Simulation summary

RbCd4As3 (R-3m, No. 166)
functional: r2SCAN+rVV10
density: 5.90 g/cm³
cohesive energy: 2.25 eV/atom

Ba2BrCl3 (Pn-3m, No. 224)
functional: r2SCAN+rVV10
density: 3.79 g/cm³
energy above competing phases: 50 meV/atom
cohesive energy: 4.53 eV/atom

B2 ScZn (Pm-3m)
functional: r2SCAN
density: 4.96 g/cm³
cohesive energy: 3.16 eV/atom
states at Fermi level: 0.75 per eV per atom

K6PdTe2 (Immm, No. 71)
functional: r2SCAN+rVV10
density: 2.59 g/cm³
energy above competing phases: 62 meV/atom
cohesive energy: 2.41 eV/atom

Y4PdTl12 (Im-3m, No. 229)
functional: r2SCAN
density: 10.94 g/cm³
energy above competing phases: 87 meV/atom
cohesive energy: 2.94 eV/atom
states at Fermi level: 0.30 per eV per atom

BiI2Br (C2/m, No. 12)
functional: r2SCAN+rVV10
density: 5.49 g/cm³
energy above competing phases: 34 meV/atom
cohesive energy: 2.31 eV/atom

BaHg3Pb3 (R3m, No. 160)
functional: r2SCAN
density: 10.30 g/cm³
energy above competing phases: 50 meV/atom
cohesive energy: 1.97 eV/atom
states at Fermi level: 0.35 per eV per atom

BaBC7 (P-6m2, No. 187)
functional: r2SCAN
density: 3.29 g/cm³
cohesive energy: 7.02 eV/atom
states at Fermi level: 0.21 per eV per atom

Sr2MgWN4 (I-4, No. 82)
functional: r2SCAN
density: 5.68 g/cm³
cohesive energy: 5.13 eV/atom

CsNi2Te2 (I4/mmm)
functional: r2SCAN+rVV10
density: 6.49 g/cm³
energy above competing phases: 42 meV/atom
cohesive energy: 3.60 eV/atom
states at Fermi level: 0.33 per eV per atom

OsOF4 (P212121, No. 19)
functional: r2SCAN+rVV10
density: 5.89 g/cm³
energy above competing phases: 58 meV/atom
cohesive energy: 4.22 eV/atom

TaNbS6 (Pm, No. 6)
functional: r2SCAN
density: 5.06 g/cm³
energy above competing phases: 60 meV/atom
cohesive energy: 4.90 eV/atom
states at Fermi level: 0.29 per eV per atom

NbOF3 (Cmcm, No. 63)
functional: r2SCAN+rVV10
density: 4.30 g/cm³
cohesive energy: 5.75 eV/atom

Na2SiO3 (Cmc21, No. 36), spin polarization neglected
functional: r2SCAN
density: 2.65 g/cm³
cohesive energy: 5.11 eV/atom
measured: Na2SiO3 (Cmc21): density 2.614 g/cm³

BaB2P4 (C2)
functional: r2SCAN+rVV10
density: 3.40 g/cm³
energy above competing phases: 118 meV/atom
cohesive energy: 4.75 eV/atom

NaLi3Ba2As3 (P-62m, No. 189)
functional: r2SCAN+rVV10
density: 3.91 g/cm³
energy above competing phases: 156 meV/atom
cohesive energy: 3.06 eV/atom
states at Fermi level: 0.44 per eV per atom

LiNbRhIn (F-43m, No. 216)
functional: r2SCAN
density: 8.39 g/cm³
energy above competing phases: -24 meV/atom
cohesive energy: 4.41 eV/atom

ZrRe2 (Fd-3m, No. 227)
functional: r2SCAN
density: 14.77 g/cm³
energy above competing phases: 37 meV/atom
cohesive energy: 7.30 eV/atom
states at Fermi level: 1.08 per eV per atom

LiRhAs (Pnma)
functional: r2SCAN
density: 6.63 g/cm³
energy above competing phases: -23 meV/atom
cohesive energy: 4.01 eV/atom
states at Fermi level: 0.44 per eV per atom

NbPtAl2 (Fm-3m, No. 225)
functional: PBE
density: 9.08 g/cm³
energy above competing phases: 291 meV/atom
cohesive energy: 5.28 eV/atom
states at Fermi level: 1.00 per eV per atom

Tc2RuP4 (C2/m, No. 12)
functional: r2SCAN
density: 7.06 g/cm³
energy above competing phases: 18 meV/atom
cohesive energy: 5.26 eV/atom
states at Fermi level: 0.25 per eV per atom

CsGaH4 (P213, No. 198)
functional: r2SCAN
density: 2.91 g/cm³
cohesive energy: 2.40 eV/atom

PbDyCuS3 (Pnma)
functional: r2SCAN
density: 6.75 g/cm³
energy above competing phases: -18 meV/atom
measured: PbDyCuS3 (orthorhombic): density 6.84 g/cm³ (calculated from X-ray cell)

Li2MgGe3 (I41/amd, No. 141)
functional: r2SCAN
density: 4.20 g/cm³
energy above competing phases: 118 meV/atom
cohesive energy: 2.92 eV/atom
states at Fermi level: 0.25 per eV per atom

Cs2Au (I4/mmm, No. 139)
functional: r2SCAN+rVV10
density: 4.55 g/cm³
energy above competing phases: 19 meV/atom
cohesive energy: 2.00 eV/atom
states at Fermi level: 0.58 per eV per atom

La2SiCl2 (C2/m, No. 12)
functional: r2SCAN+rVV10
density: 4.32 g/cm³
energy above competing phases: 57 meV/atom
cohesive energy: 5.04 eV/atom
states at Fermi level: 0.35 per eV per atom

NaAlTe2 (C2/c, No. 15)
functional: r2SCAN+rVV10
density: 4.23 g/cm³
cohesive energy: 3.28 eV/atom

β-MoB
functional: r2SCAN
density: 8.60 g/cm³
energy above competing phases: 11 meV/atom
cohesive energy: 6.41 eV/atom
states at Fermi level: 0.44 per eV per atom
measured: density 8.4 g/cm³ (β)

γ-TeO2 (P212121, No. 19)
functional: r2SCAN+rVV10
density: 5.55 g/cm³
cohesive energy: 3.84 eV/atom
measured: TeO2 (P41212): cohesive energy 3.57 eV per atom (heats of formation); TeO2 (paratellurite, P41212): density 6 g/cm³ (293 K)

SrRhTl6 (P4/mmm, No. 123)
functional: r2SCAN
density: 10.23 g/cm³
cohesive energy: 2.56 eV/atom
states at Fermi level: 0.436 per eV per atom

LuPaTc2 (Fm-3m, No. 225)
functional: PBEsol
density: 13.33 g/cm³
states at Fermi level: 0.79 per eV per atom

KTlSe (P21/m, No. 11)
functional: r2SCAN
density: 5.11 g/cm³
cohesive energy: 2.72 eV/atom